YScP₂O₈ in I-4m2, No. 119 by TPSS → directionally averaged hole effective mass (harmonic mean) 2.716 m0
aluminium niobate in Pbcn, No. 60, Al-site Hg (HgAl), substitution level 1/8 by r2SCAN+rVV10 → substitutional energy 10.13 eV
wurtzite aluminum nitride by RPBE → calculated smallest valence-to-conduction band gap at the same k-point 4.221 eV; vs expt.: band gap 6.1 eV (wurtzite, 0 K)
ordered Mg₀.₇₅Cd₀.₂₅O in P-43m, No. 215 by HSE03 (remark: doubtful: it includes the strain energy of another functional's geometry) → mixing enthalpy with respect to F-43m CdO and F-43m MgO 9.499 meV per atom
ordered Hf₀.₂₅Ti₀.₇₅O₂ in P-4m2, No. 115, Ti-site Nb (NbTi) (site 2 of 2), x_Nb = 16.7% by vdW-DF-C09 (remark: doubtful) → total spin magnetic moment of the cell 0.001 μB, largest local spin magnetic moment μ_spin 0.001 μB
SnSi2Ge in P3m1 by PBEsol → mean atomic volume 24.1 Å³ per atom
PtNi3 in Cmmm by r²SCAN → calculated energy gap 0.00 eV
Zr₄C₃N in Pm-3m, No. 221, neutral antisite C on the N sublattice (CN), 32-atom simulation cell by PBE → DOS near EF (about ±0.4 eV) 0.204 states/eV per atom
CsMn₂P₂ in I4/mmm, No. 139, P-site Se (SeP), substitution level 1/10 by PBE → a-axis lattice constant 3.811 angstrom, unit-cell edge length c 14.87 angstrom, average distance from the impurity site to the 4 nearest atoms 2.400 angstrom, ΔV_atom/V_atom 0.232 %
(111) diamond-cubic germanium surface, 13.1-Å-thick slab passivated with hydrogen by PBEsol → surface energy referenced to the bulk and molecular H₂ 0.313 J/m²
(010) TiIrO₄ surface in P2₁/c, No. 14, 7.3 Å thin film by PBEsol → ⟨dNN⟩ 1.903 angstrom, separation of the film's two opposite outermost atomic planes 6.504 angstrom, minimum interatomic distance 1.806 angstrom
delafossite YCuO2 in R-3m, Pb substituting for Cu, 1 in 7 by LAK → total spin magnetic moment of the cell 1 μB, largest local spin magnetic moment μ_spin 0.436 μB
In₂AlN₃ in P3m1, No. 156, Al-site Si (SiAl), substitution level 1/4 by r²SCAN → a-axis lattice constant 3.372 angstrom, unit-cell edge length c 8.432 angstrom, average distance from the impurity site to the 4 nearest atoms 1.848 angstrom, ΔV_atom/V_atom 0.020 %
rhombohedral molybdenum diselenide, sheet, 4-layer stack by rVV10 (remark: doubtful) → IP 5.20 eV
TiWNi₄ in C2/m, No. 12 by PET-OMat-S (machine-learned potential) → GH 77.16 GPa, isotropic Young's modulus in the Voigt–Reuss–Hill (VRH) scheme 205.5 GPa
TlGaSeTe in P4/mbm, No. 127 by PBE → mean atomic volume 30.0 Å³ per atom